Computed values

## bixbyite indium sesquioxide, Ag_{In} defect, charge +1, spin 1/2, on the In site with 6 O at a mean 2.18 Å, about Ci symmetry, nucleus: In with 6 O at 2.13 to 2.22 Å, 3.87 Å from the atom with the most spin, mean of 2 alike
PBEsol on HSE06 geometries results
remark: the sign means little, as η is near 1
¹¹⁵In nuclear quadrupole coupling constant: -105 MHz